Simulation summary

tetragonal Au5 La1 Sc4 (P4/mmm)
functional: r2SCAN
optical dielectric constant (real part, 633 nm): -2.7
imaginary part of the dielectric constant at a wavelength of 633 nm: 8.7

Pd2TiTe6 (C2/m)
functional: r2SCAN+rVV10
spectral reflectance R(λ) at 450 nm: 54 %
spectral reflectance R(λ) at 550 nm: 49 %
spectral reflectance R(λ) at 633 nm: 52 %
spectral reflectance R(λ) at 650 nm: 52 %

hexagonal Cu1 Ga3 Ge2 Mg3 (P-62m)
functional: r2SCAN
plasma energy ħω_p: 5.27 eV
rms Fermi velocity ⟨v_F²⟩^(1/2): 8.78 ×10⁵ m/s
bulk resistivity × electron mean free path: 16.5 ×10⁻¹⁶ Ω m²
lowest Drude plasma frequency: 5.03 eV
highest plasma frequency ωp in any direction: 5.72 eV
figure of merit ρλ along the optimal transport axis: 14.3 ×10⁻¹⁶ Ω m²

Tb2Ti2O5S2 (I4/mmm)
functional: r2SCAN
elastic stiffness constant C11: 270 GPa
elastic stiffness constant C12: 91.2 GPa
elastic stiffness constant C13: 103 GPa
elastic stiffness constant C33: 188 GPa
elastic stiffness constant C44: 50.8 GPa
elastic stiffness constant C66: 115 GPa